Calculated properties

crystal & space group & system & method & result \\
\hline
tetragonal TiNbMo$_2$O$_{10}$ & P4mm, no. 99 & - & PET-OMat-S (machine-learned potential) & elastic constant C44 35.86 GPa; Poisson's ratio (Hill average) 0.254; longitudinal speed of sound in a polycrystal 5.223 km/s; transverse speed of sound in a polycrystal 3.000 km/s; elastic Debye temperature 406.2 K \\
monoclinic CdNiSi$_2$O$_6$ & C2/c, no. 15 & - & PBE & net moment 0.20 μB per atom \\
CdZn2O3 & I-4m2 & +0.75% biaxial strain in the (001) plane & HSE06@PBE & calculated band gap 1.74 eV \\
Sc2Ge2S5 & P-3m1 & - & rev-vdW-DF2 & volume 20.6 Å³ per atom \\